With r²SCAN, we obtain for LiZrPdGa (F-43m) a calculated density of 7.282 g/cm3, a mean nearest-neighbor separation of 2.729 angstrom, an a of 6.301 angstrom and an avg. NN distance at the Ga site (8 neighbors) of 2.729 angstrom.

Calculations on MoTa3 (Immm, No. 71) with PBEsol yield a calculated density of 15.60 g/cm3, a mean nearest-neighbor separation of 2.749 angstrom, an a of 3.220 angstrom, a unit cell dimension b of 4.597 angstrom, a length of lattice vector c of 9.187 angstrom and an avg. NN distance at the Ta site (8 neighbors) of 2.820 angstrom.

With r²SCAN, we obtain for In4NSb3 (Cm, No. 8) a calculated density of 5.955 g/cm3, a mean nearest-neighbor separation of 2.499 angstrom, an a of 14.43 angstrom, a unit cell dimension b of 4.330 angstrom, a length of lattice vector c of 7.615 angstrom and a conventional unit cell angle β of 100.6 deg.

Calculations on GaNaGe (P6_3/mmc, No. 194) with HSE06 yield a calculated density of 3.831 g/cm3, a mean nearest-neighbor separation of 2.737 angstrom, an a of 4.184 angstrom, a length of lattice vector c of 9.455 angstrom and an avg. NN distance at the Ge site (3 neighbors) of 2.415 angstrom.

With r2SCAN+rVV10, we obtain for PtZrHfS6 (P3m1, No. 156) a calculated density of 5.695 g/cm3, a mean nearest-neighbor separation of 2.498 angstrom, an a of 3.610 angstrom, a length of lattice vector c of 16.97 angstrom and an avg. NN distance at the Zr site (6 neighbors) of 2.553 angstrom.

With PBEsol, we obtain for FeYOSe2 (C2/m, No. 12) a calculated density of 6.665 g/cm3, a mean nearest-neighbor separation of 2.217 angstrom, an a of 11.00 angstrom, a unit cell dimension b of 3.715 angstrom, a length of lattice vector c of 7.780 angstrom and a conventional unit cell angle β of 92.68 deg.

With r2SCAN+D3(BJ), we obtain for Rh3P3I5Br (P31m, No. 157) a calculated density of 6.140 g/cm3, a mean nearest-neighbor separation of 2.463 angstrom, an a of 6.428 angstrom, a length of lattice vector c of 8.435 angstrom and an avg. NN distance at the Br site (3 neighbors) of 2.680 angstrom.

With PBEsol, we obtain for Sn2PbHgS3Se (Pm, No. 6) a calculated density of 6.941 g/cm3, a mean nearest-neighbor separation of 2.722 angstrom, an a of 7.021 angstrom, a unit cell dimension b of 4.133 angstrom, a length of lattice vector c of 7.037 angstrom and a conventional unit cell angle β of 106.1 deg.

With r²SCAN, we obtain for IrPt (Pmmn, No. 59) a calculated density of 21.82 g/cm3, a mean nearest-neighbor separation of 2.686 angstrom, an a of 2.756 angstrom, a unit cell dimension b of 3.873 angstrom, a length of lattice vector c of 5.522 angstrom and an avg. NN distance at the Ir site (12 neighbors) of 2.740 angstrom.

Calculations on Al2CuRu (R3m, No. 160) with r²SCAN yield a calculated density of 6.591 g/cm3, a mean nearest-neighbor separation of 2.548 angstrom, an a of 2.825 angstrom, a length of lattice vector c of 23.90 angstrom and an avg. NN distance at the Ru site (12 neighbors) of 2.681 angstrom.

Calculations on HgZn3Se2Te2 (Pm) with HSE06 yield a calculated density of 6.101 g/cm3, a mean nearest-neighbor separation of 2.538 angstrom, an a of 7.393 angstrom, a unit cell dimension b of 4.271 angstrom, a length of lattice vector c of 7.414 angstrom and a conventional unit cell angle β of 109.7 deg.

Calculations on GaZn2La3 (P4/mmm, No. 123) with r²SCAN yield a calculated density of 6.417 g/cm3, a mean nearest-neighbor separation of 3.243 angstrom, an a of 3.737 angstrom, a length of lattice vector c of 11.43 angstrom and an avg. NN distance at the La site (8 neighbors) of 3.258 angstrom.

With r²SCAN, we obtain for MnCuCaGe2 (I-4m2, No. 119) a calculated density of 5.555 g/cm3, a mean nearest-neighbor separation of 2.634 angstrom, an a of 4.153 angstrom, a length of lattice vector c of 10.53 angstrom and an avg. NN distance at the Cu site (4 neighbors) of 2.494 angstrom.

Calculations on ZnRuAs (P4/nmm) with r²SCAN yield a calculated density of 8.437 g/cm3, a mean nearest-neighbor separation of 2.472 angstrom, an a of 4.145 angstrom, a length of lattice vector c of 5.530 angstrom and an avg. NN distance at the Zn site (10 neighbors) of 2.797 angstrom.

With r²SCAN, we obtain for Mg8Ni3Rh (C2/m) a calculated density of 3.953 g/cm3, a mean nearest-neighbor separation of 2.625 angstrom, an a of 8.703 angstrom, a unit cell dimension b of 8.708 angstrom, a length of lattice vector c of 5.685 angstrom and a conventional unit cell angle β of 112.6 deg.

Calculations on OsSrLi2O6 (Fm-3m, No. 225) with PBEsol yield a calculated density of 4.273 g/cm3, a mean nearest-neighbor separation of 2.133 angstrom, an a of 8.447 angstrom and an avg. NN distance at the Li site (12 neighbors) of 2.998 angstrom.

Calculations on Mo2GeSi3 (Cm, No. 8) with r²SCAN yield a calculated density of 7.009 g/cm3, a mean nearest-neighbor separation of 2.593 angstrom, an a of 8.542 angstrom, a unit cell dimension b of 3.231 angstrom, a length of lattice vector c of 6.468 angstrom and a conventional unit cell angle β of 112.2 deg.

With HSE06, we obtain for Cd3ZnO2S2 (C2, No. 5) a calculated density of 5.462 g/cm3, a mean nearest-neighbor separation of 2.165 angstrom, an a of 11.62 angstrom, a unit cell dimension b of 5.406 angstrom, a length of lattice vector c of 5.334 angstrom and a conventional unit cell angle β of 115.1 deg.

Calculations on K2MoCl4Br2 (I4/mmm) with r²SCAN yield a calculated density of 3.050 g/cm3, a mean nearest-neighbor separation of 2.662 angstrom, an a of 6.949 angstrom, a length of lattice vector c of 10.73 angstrom and an avg. NN distance at the K site (12 neighbors) of 3.584 angstrom.

With r²SCAN, we obtain for CaBa2O3 (C2/c, No. 15) a calculated density of 4.940 g/cm3, a mean nearest-neighbor separation of 2.321 angstrom, an a of 6.363 angstrom, a unit cell dimension b of 11.86 angstrom, a length of lattice vector c of 12.97 angstrom and a conventional unit cell angle β of 94.79 deg.

With r²SCAN, we obtain for Rb2FeRuO6 (R3m) a calculated density of 4.820 g/cm3, a mean nearest-neighbor separation of 2.079 angstrom, an a of 5.241 angstrom, a length of lattice vector c of 18.41 angstrom, a mean bond length at the Ru site for 6-fold coordination of 1.915 angstrom and a mean bond length at the Fe site for 6-fold coordination of 1.877 angstrom.

Calculations on In2SeS5 (P1, No. 1) with r2SCAN+D3(BJ) yield a calculated density of 3.790 g/cm3, a mean nearest-neighbor separation of 2.282 angstrom, an a of 3.956 angstrom, a unit cell dimension b of 6.690 angstrom, a length of lattice vector c of 8.666 angstrom and a mean bond length at the Se site for 2-fold coordination of 2.242 angstrom.

Calculations on GaTi2N (R3m, No. 160) with r²SCAN yield a calculated density of 5.771 g/cm3, a mean nearest-neighbor separation of 2.249 angstrom, an a of 2.985 angstrom, a length of lattice vector c of 20.08 angstrom and an avg. NN distance at the Ga site (12 neighbors) of 2.884 angstrom. Measurements on GaTi2N (hexagonal, P63/mmc) find a density of 5.75 g/cm³ (from lattice parameters).

Calculations on Cr5Ti (C2/m, No. 12) with r²SCAN yield a calculated density of 7.093 g/cm3, a mean nearest-neighbor separation of 2.465 angstrom, an a of 8.675 angstrom, a unit cell dimension b of 4.064 angstrom, a length of lattice vector c of 4.987 angstrom and a conventional unit cell angle β of 124.9 deg.